Computed values

[PBE0-D3(BJ)//ωB97X-D3(BJ)] the gas-phase dissociation SiCl2(CO) → SiCl2 + CO (remark: not checked against measurements): 0 K bond dissociation energy = 0.11 eV
[r2SCAN ΔSCF on HSE06 geometries] SiO₂ on (001)-oriented Si, O atom (bonded to 1 P at 1.61 Å and 1 Si at 1.61 Å with an angle of 173°; bonded to the added P; 3.8 Å into the amorphous SiO2 from the interface) at a Si dangling bond (backed by three O) with P in place of the Si (charge 0; 3.1 Å into the amorphous SiO2 from the interface) in a stack (remark: atoms' shifts narrowly missed their lab check; one small model of the interface): ΔEB(O 1s) relative to the same atom in the defect-free system = 0.02 eV
[PBE0-D3(BJ)/SMD//B3LYP-D4] the aqueous oxidation of the Ge-Ge bond of Ge(GeH3)F2-GeH3 (a cluster model of germanium) by HO2⁻, 3 further explicit waters, etchant at 1 mol/L, multistep oxidation (remark: this method missed its lab check; the change with temperature is unreliable; ωB97M-V's barriers for Ge and SiGe are far above those from measured etch rates): log10 k (Eyring, per bond, k in s⁻¹, 80 °C, 1 M etchant) = 3.0
[HSE06 (relaxed in HSE06)] chlorine incorporated in place of oxygen in an amorphous oxide of In, Ga and Zn in the atomic ratio 3:1:1, Fermi level at the conduction band edge, reference states ½Cl₂ and ½O₂, oxygen site with original nearest neighbors Ga (1.83 Å) and In (2.07, 2.20 Å) (remark: a learned potential made the glass; not checked against measurements; one site in one model; includes a lasting rearrangement of the glass): formation energy of the defect in the -1 charge state = 3.44 eV
[a collision-limit estimate on CCSD(T)//PBE0-D3(BJ)] gas-phase reaction WO2(OtBu)2 → WO2(OtBu) + OtBu (remark: not checked against measurements): upper limit of log10 k∞ (k∞ in s⁻¹) at 200 °C = -30.5, upper limit of log10 k∞ (k∞ in s⁻¹) at 300 °C = -21.5, upper limit of log10 k∞ (k∞ in s⁻¹) at 400 °C = -15.2
[PBE0-D3(BJ)//ωB97X-D3(BJ)] the gas-phase dissociative ionization e⁻ + NbO(OH)3 → Nb(OH)3 + O⁺ + 2 e⁻ (remark: not checked against measurements; a ground state's spin is unsure): thermochemical onset at 0 K = 21.69 eV
[rev-vdW-DF2//r2SCAN+rVV10] pristine Ru(0001), reaction MoO2Cl2 → MoO2Cl* + Cl* at a full inhibitor layer of bis(dimethylamino)dimethylsilane (bound by SiMe2(NMe2)2 → SiC6H17N2* + ½ H2; 1.9 per nm²), lateral cell area: 1.57 nm² (remark: not checked against measurements; the inhibitors move aside, over an unknown barrier; the top may be a constrained point on the way into the layer): apparent barrier (transition state vs. separated reactants) = -0.49 eV
[r2SCAN+rVV10] amorphous HfO2 with 6.7 OH per nm², (cyclopentadienyl)tris(dimethylamido)hafnium adsorbed on a full inhibitor layer of 3-hexyne (bound by hexyne + H* → C6H11*; 2.5 per nm²), 1.19 nm² cell (remark: one patch of a glass that a learned potential made): min. d(H···H) between adsorbate and inhibitor = 2.24 angstrom, precursor Hf height above the top non-hydrogen atom of the undisturbed layer = 2.1 angstrom, q_Bader of the adsorbed molecule = 0.02 e
[CCSD(T)//ωB97X-D3(BJ)] gas-phase dissociation SnMe(NMe2) → SnMe + NMe2 (remark: not checked against measurements): 0 K bond dissociation energy = 2.82 eV
[HSE06 on r2SCAN+rVV10 geometries] Y-substituted AlN in the layered hexagonal phase, kept flat, with Y at 41.7% cation-site occupancy, σ = 0, single SQS configuration, Al₂₈Y₂₀N₄₈ (remark: this method missed its lab check): calculated energy gap (counting any defect levels) = 2.40 eV
[rev-vdW-DF2] B_i (intralayer) in free-standing monolayer 2H-WSe₂: stable charge state at midgap Fermi level = 0.00 e
[scalar-relativistic CCSD(T)] Y + W system (two neutral atoms in free space), ΔE = E_pair − ΣE_atom, lowest electronic state identified (remark: not checked against measurements; lacks spin-orbit coupling, which matters here; less sure, as one determinant describes the pair poorly): interaction energy at a separation of 2 Å = -0.829 eV, interaction energy at a separation of 2.2 Å = -1.674 eV